DFT results

niobium phosphide in I4_1md, -1% biaxial strain in the (001) plane by DFT-PBE => average volume per atom 15.8 Å³ per atom
CuRb4PBr3 in P-6m2, at 2 GPa by hybrid DFT (HSE06) (remark: doubtful: the k-mesh, or the interpolation on it, may be too coarse) => magnetic moment 0.00 μ_B/atom
Mg2TiSn3O10 in Cm, +1.5% biaxial strain in the (001) plane by DFT (LDA) => half-trace of the in-plane stress tensor (compression negative) 4.718 GPa
LiNi2FeO4 in P-421m by PBE+U => formation energy per atom -1.32 eV per atom
TiSi3O8 in C2, at 9 GPa by GLLB-SC => calculated direct gap Eg,dir 6.771 eV
ordered Sn0.375Si0.625 in P-43m by DFT-PBEsol => c44 51.87 GPa, νH 0.246, estimated Vickers hardness (empirical correlation) 6.315 GPa, polycrystalline longitudinal elastic wave velocity vl 5.486 km/s, polycrystalline transverse sound velocity 3.185 km/s, θD from elastic constants 359.9 K
TaBiSn2O6 in Fm-3m by DFT (r2SCAN) => formation energy per atom -1.55 eV per atom
MoW2Si6 in C222 by PET-OMat-S (machine-learned potential) => frequency of the lowest Γ-point optical mode (negative values denote imaginary frequencies) 141.8 cm^-1